Q: What does HISS give for fluorine incorporated on the oxygen sublattice in polar orthorhombic hafnium oxide (Pca2_1, orthorhombic) (3-fold Hf-coordinated O site, mean distance 2.10 Å, total magnetic moment 1 μB for q = 0 and 0 μB for q = -1, metastable configuration for q = 0) (remark: one charge is never the lowest (negative U); such values missed their lab check)?
A: The vertical photoionization energy for electron emission from charge state -1 is 2.33 eV and the vertical emission energy for radiative hole capture at charge state -1 is 4.64 eV.

Task: estimate the LDA on r²SCAN+rVV10 geometries result for a freestanding Hf0.5Zr0.5O2 membrane with (-101) faces and 8 cation layers, derived from the monoclinic P21/c polymorph (cations ordered in alternating Hf and Zr planes, 1 H2O per surface, in-plane cell area 35 Å²) (remark: not checked against measurements).
Answer: ΔE vs. bulk m-phase (P21/c) and free H2O at 0 K 208.8 meV per cation

Task: estimate the PBEsol result for the anatase polymorph of TiO2 with substitution of 1 Ti by Sr and 2 O by F in every 16 formula units (lowest-energy configuration found, relaxed to zero stress, space group P-4m2, parent anatase axes with a ≤ b) (remark: the same calculation in r2SCAN+rVV10 missed its lab check).
Answer: frequency of the soft mode polarized along a 237 cm⁻¹, soft-mode frequency along the b axis 237 cm⁻¹, soft-mode frequency along the c axis 298 cm⁻¹, soft-mode fraction of the ionic dielectric constant along a 0.38, proportion of the ionic dielectric response along b arising from the soft phonon 0.38 and relative weight of the soft mode in the phonon part of the permittivity (E ∥ c) 0.46

Q: What does RPBE at r²SCAN's lattice give for a vacancy–hydrogen defect pair (V(Ga)–H(i)) in wurtzite gallium nitride (charge -2, Cs symmetry, local vibrational mode: the 3rd highest of 4, a bend or wag of H across its bond to N)?
A: The ω_harm is 1012 cm⁻¹.